Simulation summary

monoclinic La8Ni2Ru (C2/m) was studied in r2SCAN meta-GGA, where its magnetisation equals 0.031 T and its spin polarisation at Fermi level equals -1 %.

Within r2SCAN meta-GGA, hexagonal scandium monoselenide (P63/mmc) is found to have a mean Bader basin volume (Sc) of 11.7 Å³ and a mean Bader basin volume (Se) of 29.6 Å³.

Within r2SCAN+rVV10, Cs2MgU2Te6 (C2/m) is found to have a states at the Fermi level of 0.16 per eV per atom.

Within r2SCAN meta-GGA, La2PtGa10 (I4/mmm) is found to have a field gradient Vzz (La) of 3.80 ×10²¹ V/m², a field gradient's asymmetry (La) of 0.00, a quadrupole coupling size (La) of 19.0 MHz and a highest NQR line (La) of 4.06 MHz.

Mg5CuAg4 (P4/mmm) was studied in r2SCAN meta-GGA, where its wavelength (dip in reflectance) equals 660 nm and its reflectance (dip in reflectance) equals 67 %.

rhombohedral Cr6AlSn (R-3) was studied in r2SCAN meta-GGA, where its largest spin moment within a sphere equals 3.05 μB.

Within r2SCAN meta-GGA, orthorhombic NiPt (Pmc21) is found to have a mean Bader charge (Ni) of 0.37 e and a mean Bader charge (Pt) of -0.37 e.

Within r2SCAN meta-GGA, Cs2RbAu3 (P4/mmm) is found to have an energy of formation of -0.3 eV per atom.

tetragonal Ag3BeF5 (I4/mcm) was studied in r2SCAN meta-GGA, where its field gradient Vzz (Be) equals -0.056 ×10²¹ V/m², its field gradient's asymmetry (Be) equals 0.00, its quadrupole coupling size (Be) equals 0.071 MHz and its highest NQR line (Be) equals 0.036 MHz.

orthorhombic TaCrB (Pnma) was studied in r2SCAN meta-GGA, where its interband ε2 (3 eV) equals 19 and its interband ε2 (5 eV) equals 11.

monoclinic strontium tantalum oxynitride (Cc) was studied in r2SCAN meta-GGA, where its nearest neighbours (Ta–N) equals 1.89 Å, its nearest neighbours (Ta–O) equals 1.99 Å and its nearest neighbours (Sr–O) equals 2.56 Å.

tetragonal Ba2CuWO6 (I4/mmm) was studied in r2SCAN meta-GGA, where its bulk over shear modulus equals 2.01, its longitudinal sound speed equals 5.30 km/s, its transverse sound speed equals 2.90 km/s, its mean sound speed equals 3.24 km/s, its Debye temperature equals 405 K and its minimum lattice thermal conductivity equals 1.1 W/(m K).

monoclinic Sc2SnPo4 (C2/m) was studied in r2SCAN+rVV10, where its nearest neighbours (Sc–Po) equals 2.97 Å and its nearest neighbours (Sn–Po) equals 3.22 Å.

orthorhombic K2GaI3 (Immm) was studied in r2SCAN+rVV10, where its electron mass (along b) equals 0.15 m_e, its electron mass (along a) equals 2.4 m_e and its electron mass (along c) equals 16 m_e.

CaUGe2O7 (C2) was studied in r2SCAN+U, where its electron mass (along b) equals 10 m_e, its electron mass (at 24° from the normal to the ab plane) equals 11 m_e and its electron mass (at 6° from [10−1]) equals 45 m_e.

Within HSE06 hybrid DFT, tetragonal Rb3SiH7 (P4/mbm) is found to have a calculated band gap of 3.9 eV.